Calculated properties

α-cristobalite SiO2(101) with 4.9 single silanols per nm², band of the Si-O stretch of OH bonded to Si (mixed with the bend of OH bonded to Si; motion of the slab's own bonds; the higher in wavenumber of 2 such; 5 modes per cell) at the reacting site before the step B-O-H* + HfCl4 → B-O-HfCl3* + HCl (earlier: BCl3 binds at O-H and loses Cl as HCl, then H2O replaces the grafted group's Cl with OH, releasing HCl (twice)), 1.6 nm² cell; rev-vdW-DF2 (remark: such values missed their lab check in r2SCAN+rVV10); harmonic band position averaged over modes with intensities as weights 931 1/cm
Ru(0001) (clean), band of the in-plane vibration of H bonded to three Ru (2 modes per cell) at the reacting site after the step Me* → CH2* + H* (earlier: Me is adsorbed alone), supercell cross-section 1.0 nm²; r²SCAN+rVV10 (remark: such values missed their lab check in r2SCAN+rVV10; the product may have lower forms); harmonic band position averaged over modes with intensities as weights 749 1/cm; harmonic band position after H → D exchange 532 1/cm
bixbyite In₂O₃, missing In atom neighboring substitutional Si on the In site (v_{In}–Si_{In}), charge -2, C1 symmetry, local vibrational mode: the 3rd highest of 4; r²SCAN (remark: its lab check passed, but had no case like this); harm. freq. 816 1/cm; harmonic vibrational frequency with silicon-30 substituted for the defect's silicon-28 atom 806 1/cm
adsorbate-free monoclinic HfO₂(1̄11), band of the antisymmetric Si-C stretch of CH3 bonded to Si (mixed with the rock of CH3 bonded to Si; skeletal bend at Si bonded to two C, N and O; one mode per cell) at the reacting site after the step SiMe2(NMe2)2 → SiMe2(NMe2)* + NMe2*, supercell cross-section 1.3 nm²; PBEsol (remark: such values missed their lab check in r2SCAN+rVV10; the product may have lower forms); harm. freq. 783 1/cm